Cl substituting for Al at the Σ5 (210)[001] symmetric tilt grain boundary in CsCl-type RuAl, one solute atom per 1.19 nm² / r2SCAN meta-GGA (remark: not checked against measurements; the host has moments that may be an artifact) / Rice-Wang embrittlement energy per solute atom, signed negative for embrittlers and positive for cohesion enhancers, solute at its lowest-energy site on either fracture surface -3.75 eV / solute-induced change in work of separation, with the solute at its most stable site on either fracture surface -0.50 J/m² / FS segregation energy of the solute from a substitutional site in bulk RuAl, minimum-energy site on either fracture surface (negative = bound) -4.89 eV
Si at the Ir(111)/TiN(111) coincidence interface with N-terminated TiN, 1 solute per 1.02 nm², 16:13 surface unit cell match, twist angle 13.9°, TiN strain 0.8% and 0.8% / DFT (PBEsol) (remark: the same calculation in r2SCAN missed its lab check; an idealized interface, with no sites tried inside the TiN) / change in ideal work of separation per segregant atom, Rice-Wang thermodynamic model, segregant on the TiN fracture surface (negative if embrittling) -0.19 eV
Ru substituting for Al at the Σ5 (210)[001] symmetric tilt grain boundary in L12 Al3Sc, one solute atom per 1.12 nm² / RPBE (remark: not checked against measurements) / Rice-Wang embrittlement energy per solute atom, signed negative for embrittlers and positive for cohesion enhancers, solute at its lowest-energy site on either fracture surface 0.80 eV
Si at the Rh(111)/TiN(111) coincidence interface with Ti-terminated TiN, 1 solute per 1.00 nm², 16:13 surface unit cell match, twist angle 13.9°, TiN strain -0.4% and -0.4% / DFT (PBEsol) (remark: the same calculation in r2SCAN missed its lab check; an idealized interface, with no sites tried inside the TiN; the conductor would break within itself first) / change in ideal work of separation per segregant atom, Rice-Wang thermodynamic model, segregant on the TiN fracture surface (negative if embrittling) 1.05 eV
B occupying Si sites at the coincidence-lattice interface of tetragonal WSi₂(110) against Ta-terminated TaN(0001) (WC structure), 1 solute per 0.71 nm², 4:9 surface unit cell match, twist angle 0.2°, TaN strain 3.1% and 2.3% / RPBE (remark: the same calculation in r2SCAN missed its lab check; an idealized interface, with no sites tried inside the TaN; the conductor would break within itself first) / change in ideal work of separation per segregant atom, Rice-Wang thermodynamic model, segregant on the TaN fracture surface (negative if embrittling) 0.33 eV
Mo segregated at the Σ3 (111)[1-10] symmetric tilt grain boundary in fcc Cu, one impurity atom per 0.66 nm² / r2SCAN meta-GGA (remark: only its sign was checked against measurements) / Rice-Wang embrittlement energy per solute atom, signed negative for embrittlers and positive for cohesion enhancers, solute at its lowest-energy site on either fracture surface 0.03 eV / solute-induced change in work of separation, with the solute at its most stable site on either fracture surface 0.01 J/m²
silicon at the Σ7 (321)[-111] symmetric tilt grain boundary in fcc iridium, one impurity atom per 0.83 nm² / DFT (PBEsol) (remark: only its sign in r2SCAN was checked against measurements) / Rice-Wang embrittlement energy per solute atom, signed negative for embrittlers and positive for cohesion enhancers, solute at its lowest-energy site on either fracture surface -1.13 eV
fcc Rh symmetric tilt Σ5 (310)/[001] GB with C solute, one impurity atom per 0.91 nm² / DFT (PBEsol) (remark: only its sign in r2SCAN was checked against measurements) / Rice-Wang change in work of separation per solute atom, solute left in its as-cleaved position (negative if embrittling) -0.48 eV
Th segregant at the Ta-terminated Ir(111)/WC-type TaN(0001) coincidence interface, 1 solute per 1.02 nm², 16:13 surface unit cell match, twist angle 13.9°, TaN strain 2.7% and 2.7% / DFT (PBEsol) (remark: the same calculation in r2SCAN missed its lab check; an idealized interface, with no sites tried inside the TaN; the conductor would break within itself first) / change in ideal work of separation per segregant atom, Rice-Wang thermodynamic model, segregant on the Ir fracture surface (negative if embrittling) -3.58 eV
W replacing Si at the (113) twin boundary in C54-phase TiSi₂, Γ = 1/0.72 atoms/nm², orthorhombic axes labelled so that a < b < c / r2SCAN meta-GGA (remark: not checked against measurements; the fracture surfaces are metastable) / Rice-Wang change in work of separation per solute atom, solute left in its as-cleaved position (negative if embrittling) 1.03 eV / W_sep(segregated) − W_sep(clean), as-cleaved solute position 0.23 J/m² / free-surface segregation energy ΔE_seg^FS in TiSi₂, relative to the solute on a substitutional bulk site, with the solute where cleavage leaves it (negative = segregation favored) -0.78 eV
Nb at the Σ5 (001) twist grain boundary in bcc Mo, one solute atom per 0.99 nm² / r2SCAN meta-GGA (remark: only its sign was checked against measurements) / Rice-Wang embrittlement energy per solute atom, signed negative for embrittlers and positive for cohesion enhancers, solute at its lowest-energy site on either fracture surface 0.00 eV / solute-induced change in work of separation, with the solute at its most stable site on either fracture surface 0.00 J/m²
substitutional W on the Al site at the Σ3 (111)[1-10] symmetric tilt grain boundary of CsCl-type RhAl, one impurity atom per 0.61 nm² / r2SCAN meta-GGA (remark: not checked against measurements; the fracture surfaces are metastable) / Rice-Wang change in work of separation per solute atom, solute left in its as-cleaved position (negative if embrittling) -0.95 eV / W_sep(segregated) − W_sep(clean), as-cleaved solute position -0.25 J/m² / free-surface segregation energy ΔE_seg^FS in RhAl, relative to the solute on a substitutional bulk site, with the solute where cleavage leaves it (negative = segregation favored) -1.48 eV
Cl in place of Al at the Al₃Sc(111) / TaN(0001) (WC-type, N-terminated) coincidence interface, 1 solute per 0.87 nm², 1:4 surface unit cell match, twist angle 0°, TaN strain -1.6% and -1.6% / RPBE (remark: the same calculation in r2SCAN missed its lab check; an idealized interface, with no sites tried inside the TaN; the fracture surfaces are metastable; the conductor would break within itself first) / change in ideal work of separation per segregant atom, Rice-Wang thermodynamic model, segregant on the Al₃Sc fracture surface (negative if embrittling) -2.17 eV
P substituting for Cu at the (101)[010] symmetric tilt grain boundary in θ-CuAl2, one solute atom per 0.92 nm² / r2SCAN meta-GGA (remark: not checked against measurements; a lower structure of the clean boundary exists) / Rice-Wang embrittlement energy per solute atom, signed negative for embrittlers and positive for cohesion enhancers, solute at its lowest-energy site on either fracture surface -0.98 eV / solute-induced change in work of separation, with the solute at its most stable site on either fracture surface -0.17 J/m² / FS segregation energy of the solute from a substitutional site in bulk CuAl₂, minimum-energy site on either fracture surface (negative = bound) -0.99 eV
Mn at the coincidence interface of Cu(111) with Ti(0001), one solute atom per 0.66 nm², matched at 4:3 surface cells, rotated by 30°, Ti strained by -0.6% and -0.6% / r2SCAN meta-GGA (remark: this method missed its lab check; an idealized interface, with no sites tried inside the Ti; the conductor would break within itself first) / change in ideal work of separation per segregant atom, Rice-Wang thermodynamic model, segregant on the Cu fracture surface (negative if embrittling) -0.14 eV / areal change in interface separation energy caused by the solute, solute left on the Cu surface -0.03 J/m²
S substituting for Al at the metastable form of the coincidence interface of Al3Sc(111) with N-terminated wurtzite AlN(000-1), one solute atom per 1.16 nm², matched at 4:13 surface cells, rotated by 13.9°, AlN strained by 3.2% and 3.2% / r2SCAN meta-GGA (remark: this method missed its lab check; an idealized interface, with no sites tried inside the AlN; the clean interface may be only metastable; the fracture surfaces are metastable; the conductor would break within itself first) / change in ideal work of separation per segregant atom, Rice-Wang thermodynamic model, segregant on the Al₃Sc fracture surface (negative if embrittling) -1.13 eV / change in work of separation per unit area, solute on the Al₃Sc fracture surface -0.16 J/m²
B segregant at the Ta-terminated Rh(111)/WC-type TaN(0001) coincidence interface, 1 solute per 1.00 nm², 16:13 surface unit cell match, twist angle 13.9°, TaN strain 1.5% and 1.5% / RPBE (remark: the same calculation in r2SCAN missed its lab check; an idealized interface, with no sites tried inside the TaN; the conductor would break within itself first) / change in ideal work of separation per segregant atom, Rice-Wang thermodynamic model, segregant on the Rh fracture surface (negative if embrittling) 0.02 eV
Cu at the coincidence interface of Al(111) with Ti-terminated TiN(111), one solute atom per 0.90 nm², matched at 13:12 surface cells, rotated by 16.1°, TiN strained by -1.7% and -1.7% / RPBE (remark: the same calculation in r2SCAN missed its lab check; an idealized interface, with no sites tried inside the TiN; the fracture surfaces are metastable; a lower, rearranged form isn't counted; the conductor would break within itself first) / change in ideal work of separation per segregant atom, Rice-Wang thermodynamic model, segregant on the Al fracture surface (negative if embrittling) 0.08 eV
boron at the [1-10] tilt Σ3 (112) symmetric coincidence-site-lattice grain boundary in BCC W, one impurity atom per 0.74 nm² / DFT (PBEsol) (remark: only its sign in r2SCAN was checked against measurements) / Rice-Wang change in work of separation per solute atom, solute left in its as-cleaved position (negative if embrittling) -0.70 eV
Si dopant at the coincidence-site-lattice interface between Cu(111) and two stacked graphene sheets, interfacial area of 0.66 nm² per solute, 12:13 surface-cell matching, rotated 16.1°, strains of -1.5% and -1.5% applied to the graphene / rev-vdW-DF2 (remark: the same calculation in r2SCAN missed its lab check; an idealized interface, with no sites tried inside the graphene) / Rice-Wang cohesion enhancement per segregant atom on the graphene fracture face (negative values indicate embrittlement) 4.54 eV
C at the Ru(0001)/bcc Ta(110) coincidence interface, Γ = 1/0.76 atoms/nm², 6:5 interface supercell, twisted by 19.5°, Ta lattice strained 0.2% and -1.8% / DFT (PBEsol) (remark: the same calculation in r2SCAN missed its lab check; an idealized interface, with no sites tried inside the Ta; the conductor would break within itself first) / change in ideal work of separation per segregant atom, Rice-Wang thermodynamic model, segregant on the Ta fracture surface (negative if embrittling) -0.93 eV
As substituting for Si at the (110) twin boundary in MnP-type NiSi, one solute atom per 0.68 nm² / RPBE (remark: not checked against measurements; the fracture surfaces are metastable) / Rice-Wang embrittlement energy per solute atom, signed negative for embrittlers and positive for cohesion enhancers, solute at its lowest-energy site on either fracture surface -1.19 eV
Hf at the (10-11)[1-210] symmetric tilt grain boundary in hcp Ru, one solute atom per 0.66 nm² / RPBE (remark: only its sign in r2SCAN was checked against measurements) / Rice-Wang change in work of separation per solute atom, solute left in its as-cleaved position (negative if embrittling) -0.27 eV
silicon at the coincidence-lattice interface of ruthenium (0001) with the nitrogen-terminated (111) face of TiN, 1 solute per 1.01 nm², 16:13 surface unit cell match, twist angle 13.9°, TiN strain 0.3% and 0.3% / DFT (PBEsol) (remark: the same calculation in r2SCAN missed its lab check; an idealized interface, with no sites tried inside the TiN) / change in ideal work of separation per segregant atom, Rice-Wang thermodynamic model, segregant on the Ru fracture surface (negative if embrittling) -0.54 eV
NiAl (CsCl prototype), Σ5 (310)[001] symmetric tilt GB, S on Ni site, one impurity atom per 0.78 nm² / r2SCAN meta-GGA (remark: not checked against measurements; the host has moments that may be an artifact) / Rice-Wang embrittlement energy per solute atom, signed negative for embrittlers and positive for cohesion enhancers, solute at its lowest-energy site on either fracture surface -2.68 eV / solute-induced change in work of separation, with the solute at its most stable site on either fracture surface -0.55 J/m² / FS segregation energy of the solute from a substitutional site in bulk NiAl, minimum-energy site on either fracture surface (negative = bound) -4.67 eV
Ti substituting for Co at the coincidence interface of Si-terminated CoSi2(111) with Ta-terminated WC-type TaN(0001), 1 solute per 0.86 nm², 7:12 surface unit cell match, twist angle 10.9°, TaN strain -2.2% and -2.2% / DFT (PBEsol) (remark: the same calculation in r2SCAN missed its lab check; an idealized interface, with no sites tried inside the TaN; the conductor would break within itself first) / change in ideal work of separation per segregant atom, Rice-Wang thermodynamic model, segregant on the CoSi₂ fracture surface (negative if embrittling) 0.51 eV
Ru segregant at the N-terminated Cu(111)/WC-type TaN(0001) coincidence interface, 1 solute per 0.66 nm², 4:3 surface unit cell match, twist angle 30°, TaN strain -0.6% and -0.6% / r2SCAN meta-GGA (remark: this method missed its lab check; an idealized interface, with no sites tried inside the TaN; the fracture surfaces are metastable) / change in ideal work of separation per segregant atom, Rice-Wang thermodynamic model, segregant on the Cu fracture surface (negative if embrittling) 0.40 eV / areal change in interface separation energy caused by the solute, solute left on the Cu surface 0.10 J/m²
Si substituting for Ir at the Σ5 (310)[001] symmetric tilt grain boundary in CsCl-type IrAl, one solute atom per 0.85 nm² / DFT (PBEsol) (remark: not checked against measurements) / Rice-Wang change in work of separation per solute atom, solute left in its as-cleaved position (negative if embrittling) 0.11 eV
C (interstitial) at the Al₃Sc/TiN coincidence interface ((111)∥(111), N-terminated TiN), 1 solute per 0.87 nm², 1:4 surface unit cell match, twist angle 0°, TiN strain -3.4% and -3.4% / r2SCAN meta-GGA (remark: this method missed its lab check; an idealized interface, with no sites tried inside the TiN; the conductor would break within itself first) / change in ideal work of separation per segregant atom, Rice-Wang thermodynamic model, segregant on the Al₃Sc fracture surface (negative if embrittling) -0.76 eV / change in work of separation per unit area, solute on the Al₃Sc fracture surface -0.14 J/m²
interstitial N at the coincidence interface of C54 TiSi2(001) with bcc Ta(110), area per solute atom 1.18 nm², surface unit cell ratio 6:15, rotation angle 10.7°, Ta strain 1.6% and 0.2%, axis convention a < b < c / r2SCAN meta-GGA (remark: this method missed its lab check; an idealized interface, with no sites tried inside the Ta; the conductor would break within itself first) / change in ideal work of separation per segregant atom, Rice-Wang thermodynamic model, segregant on the TiSi₂ fracture surface (negative if embrittling) 0.77 eV / change in work of separation per unit area, solute on the TiSi₂ fracture surface 0.10 J/m²
manganese at the coincidence-lattice interface of iridium (111) with the oxygen-terminated (0001) face of α-quartz SiO₂, 1 solute per 0.83 nm², 13:4 surface unit cell match, twist angle 13.9°, SiO₂ strain -0.4% and -0.4% / r2SCAN meta-GGA (remark: this method missed its lab check; an idealized interface, with no sites tried inside the SiO2; the partner has distorted; a lower, rearranged form isn't counted; the fracture surfaces are metastable; the bare oxygen-rich face may have a lower form) / change in ideal work of separation per segregant atom, Rice-Wang thermodynamic model, segregant on the Ir fracture surface (negative if embrittling) 1.17 eV / areal change in interface separation energy caused by the solute, solute left on the Ir surface 0.23 J/m²
Si at the Cu/β-Si₃N₄ coincidence phase boundary, (111) plane of Cu against (0001) plane of β-Si₃N₄, 1 solute per 0.50 nm², 9:1 surface unit cell match, twist angle 0°, Si₃N₄ strain -0.3% and -0.3% / DFT (PBEsol) (remark: the same calculation in r2SCAN missed its lab check; an idealized interface, with no sites tried inside the Si3N4; the conductor would break within itself first; the fracture surfaces are metastable) / change in ideal work of separation per segregant atom, Rice-Wang thermodynamic model, segregant on the Cu fracture surface (negative if embrittling) -0.13 eV